Formula	Symmetry	System	experiment	Functional	Result
monoclinic GdZrO4	P2_1/c	-	-	r2SCAN	volume 12.3 Å³ per atom
tetragonal Ba2ZrMoO6	I4/mmm	-	-	r²SCAN+U	density 6.50 g/cm³; energy above competing phases 2 meV/atom
monoclinic Zn3(PO4)2 (zinc phosphate)	P2_1/c	-	Zn3(PO4)2 (phase not stated): formation enthalpy = -2892 kJ/mol, or -2.306 eV/atom (298 K)	r2SCAN	formation energy -2.12 eV per atom
orthorhombic K2MnO4 (potassium manganate)	Pnma	-	-	r²SCAN+U	spin polarisation of a current along its best direction 0.00 %; largest altermagnetic splitting 0.00 eV; mean altermagnetic splitting 0.000 eV; lead of the best altermagnetic order over the best other -0.4 meV per magnetic atom
triclinic CrTiF8	P-1	-	-	r²SCAN+U+rVV10	density 3.49 g/cm³; energy above competing phases 1 meV/atom
rhombohedral VMo2MnB8	R3m	double counting: fixed, bands: r2scan, kelvin: 600	-	r²SCAN+DMFT at 600 K with a fixed double counting	magnetic ions' share of the states at the poorer edge of the gap by DMFT, taken as 0 if there is no gap or a wide band sets it 0.00 %
Ti15CrC8	R3m	-	-	PBEsol	density 4.69 g/cm³; energy above competing phases 60 meV/atom; states at Fermi level 0.55 per eV per atom
RhSF	C2/m	-	-	r2SCAN	net magnetic moment 0.00 μB per atom